DFT results

SevenNet-0 (machine-learned potential) predicts that Ag3W (Fm-3m) has an ω_max(Γ) of the simulation cell of 168.1 cm^-1. r2SCAN+D3(BJ) predicts that GaAl₂In₂Sb₅ (gallium aluminum indium antimonide) (Cm) (remark: doubtful: it includes the strain energy of another functional's geometry) has a mixing energy relative to GaAl₄Sb₅ and GaIn₄Sb₅ in the Imm2 structure of 2.541 meV/atom.